{"compound": "Y₄Cu₄O₄SeS₃", "space_group": "I4mm", "method": "HSE06 hybrid DFT", "crystallographic density D_x [g/cm³]": 5.659, "⟨d_NN⟩ [Å]": 2.318, "length of lattice vector a [Å]": 5.418, "unit-cell edge length c [Å]": 16.97, "mean Se–neighbor distance (4 nearest neighbors) [Å]": 2.519, "mean S–neighbor distance (4 nearest neighbors) [Å]": 2.411}
{"compound": "Cr2Se2ClI", "space_group": "Pmm2", "system": "sheet, 1 layer", "method": "r²SCAN+rVV10", "cleavage energy E_cl [J m⁻²]": 0.3}
{"compound": "Li₃YAs₂", "space_group": "P-3m1", "method": "DFT (PBEsol)", "volume per atom [Å3/atom]": 17}
{"compound": "W2GeSi3", "space_group": "P21/m", "system": "(100) surface, 9.1 Å film", "method": "r²SCAN+SOC", "surface energy per unit area [J m⁻²]": 2.3}
{"compound": "RbCl₂(100) slab", "space_group": "I4/mmm", "system": "9.0 Å thick", "method": "HSE06 hybrid DFT", "computed lowest direct bandgap [eV]": 3.559}
{"compound": "FePt₃", "space_group": "P4/mmm", "system": "substitutional Hf impurity at the Fe site (Hf_Fe), 1 out of 8", "method": "r²SCAN+rVV10", "substitution energy [eV]": -3.3}
{"compound": "BaPtO₃", "space_group": "P6₃mc", "method": "HSE06 hybrid DFT", "remark": "doubtful: it includes the strain energy of another functional's geometry", "E_form [eV/atom]": -1.6}
{"compound": "SrPd₂ZnGa", "space_group": "I-4m2", "system": "neutral Zn vacancy defect (Vac_Zn), 25-atom host supercell", "method": "optB88-vdW", "mean density of states in a window of roughly ±0.4 eV centred on E_F [states/eV per atom]": 0.442}
{"compound": "Zr2TiPdTe8", "system": "neutral Ti-on-Zr antisite (site 2 of 2) in a sheet, 36-atom cell, from the pure elements", "method": "r2SCAN meta-GGA", "E_f [eV]": 0.7}
{"compound": "Ti₅VC₃", "space_group": "Cmmm", "system": "substitutional Hf impurity at the vanadium site (Hf_V), 1 out of 4", "method": "r2SCAN meta-GGA", "length of lattice vector a [Å]": 7.104, "unit-cell parameter b [Å]": 21.11, "unit-cell edge length c [Å]": 3.116, "average distance from the dopant site to its 3 nearest neighbors [Å]": 2.195, "relative change in mean atomic volume [%]": 1.857}
{"compound": "CoCu₃Al₄", "space_group": "P4/mmm", "method": "MACE-MPA-0 (machine-learned potential)", "E_form [eV/atom]": -0.3}
{"compound": "MgPd₃Cu₂", "system": "(10-10) film, roughly 7 Å in thickness, a {211} face of the cubic parent, outermost copper substituted with silver", "method": "DFT (PBEsol)", "⟨d_NN⟩ [Å]": 2.549, "thickness excluding van der Waals radii [Å]": 6.513, "minimum distance d_min from a substitution site to any atom in the rest of the slab [Å]": 2.612}
{"compound": "In₃Ga₃PSb₅", "space_group": "Cm", "system": "substitutional Hg impurity at the In site (Hg_In) (next to 1 P and 3 Sb), 1 out of 9", "method": "HSE06 hybrid DFT", "substitution energy [eV]": 1.0}
{"compound": "AgInSeTe", "space_group": "Cc", "method": "LAK", "m_h* (harmonic average over directions) [mₑ]": 0.221}
{"compound": "Na2CN2", "space_group": "C2/m", "system": "(010) surface, 14.8 Å film", "method": "N12", "computed lowest direct bandgap [eV]": 2.703}
{"compound": "SiO₂", "space_group": "Ibam", "method": "r2SCAN meta-GGA", "E_form [eV/atom]": -3.1, "lab value": "SiO2 (phase not stated): formation enthalpy = -3.147 eV/atom (298 K, crystalline)"}
{"compound": "NaHoS₂", "space_group": "R-3m", "method": "HSEsol", "remark": "not the ground state", "computed E_g [eV]": 3.1}
{"compound": "Mg2TaN3", "space_group": "Cmc21", "system": "(100) surface, 10.1 Å film", "method": "TASK", "CBM depth below vacuum [eV]": 0.7}
{"compound": "Ge₄S₂SeTe", "space_group": "R3m", "method": "HSE06 hybrid DFT", "E_form [eV/atom]": -0.1}
{"compound": "wurtzite MgTe", "system": "substitutional Cl impurity at the Te site (Cl_Te), 1 out of 18", "method": "r2SCAN meta-GGA", "remark": "doubtful: the moment doesn't fit the electron count, so bands are partly filled on this k-mesh", "total spin moment m_s of the cell [μB]": 0.742, "highest spin moment of any atom [μB]": 0.022}
{"compound": "Sc₈C₂O", "space_group": "C2/m", "system": "neutral C interstitial (Cᵢ), 33-atom host supercell", "method": "HSE06 hybrid DFT", "mean density of states in a window of roughly ±0.4 eV centred on E_F [states/eV per atom]": 0.660}
{"compound": "BaCu₂Ga₅(010) slab", "space_group": "Immm", "system": "7.1 Å thick", "method": "DFT (PBEsol)", "mean density of states in a window of roughly ±0.2 eV centred on E_F [states/eV per atom]": 0.387}
{"compound": "LaCo2SiP", "space_group": "I4mm", "system": "neutral O interstitial, 25-atom cell", "method": "PBEsol+DMFT", "maximum long-time d-shell magnetic moment in the paramagnetic phase [μB]": 0.624, "largest instantaneous d-electron local moment [μB]": 1.481}
{"compound": "Pb₂SeTe(110) slab", "space_group": "P2/m", "system": "3.8 Å thick", "method": "EV93", "CBM depth below vacuum [eV]": 3.2}